Computed values

According to RPBE at r2SCAN's lattice, a boron substitutional on magnesium next to a fluorine substitutional on oxygen in rock-salt MgO (net charge -1, C1 with pseudo-Cs symmetry) has a length of the defect's B-O bond of 1.439 angstrom and an average F–Mg bond length over 2 bonds to the defect F of 1.913 angstrom.